First-principles data

Task: estimate the r²SCAN result for Cu₃Pb [P6₃/mmc].
Answer: net moment 0.00 μB/atom

Q: What does r²SCAN give for Sr2PtZn3 [Cm]?
A: The net moment is 0.00 μB/atom.

Q: What does HSE06 give for Pb2MgWO6 [Fm-3m]?
A: The net moment is 0.00 μB/atom.

Task: estimate the HSE06+D3 result for CuBeGaSe₃ [C222₁].
Answer: net moment 0.00 μB/atom